Simulation summary

crystal; method; remark; Ta-F bond length in the transition state (breaking bond) [angstrom]; ν_imag of the transition state (magnitude, slab frozen) [cm⁻¹]; q_ads(TS), net Bader charge [e]; ΔE_ZPE‡ for the forward reaction [eV]
Ta(NH)F5* dissociation to Ta(NH)F4* + F* over ε-TaN(10-11) with N termination; rev-vdW-DF2; the barrier may be far too high, as the path may not begin at the reactant's lowest pose; 2.55; 71; -1.55; -0.04